First-principles data

C₁₀H₁₄N₂O₆ (C2, #5)
functional: r2SCAN+rVV10
energy separation ΔE to the next valence band: 0.19 eV

cadmium selenide (Pm3̄n, #223)
functional: r2SCAN+rVV10
energy separation ΔE to the next valence band: 0.00 eV

Cu₄PbP₁₀ (R3m, #160)
functional: DFT (r2SCAN)
energy separation ΔE to the next valence band: 0.03 eV

FrIn(SeO₄)₂ (P3̄, #147)
functional: DFT (r2SCAN)
energy separation ΔE to the next valence band: 0.00 eV